Calculated properties

Task: estimate the rev-vdW-DF2 result for alpha-AuO2F6 (under an applied pressure of 3 GPa) (remark: doubtful: the average over energy may be far from the value at the Fermi level itself, and can even change the other way).
Answer: density of states within about 0.2 eV of the Fermi energy 0.900 states/eV per atom

Task: estimate the DFT-PBEsol result for the Ti-Co-Ir-Al compound TiCoIrAl (#47).
Answer: density of states within about 0.2 eV of the Fermi energy 0.542 states/eV per atom and mean carrier speed at the Fermi energy 3.682 10⁵ m/s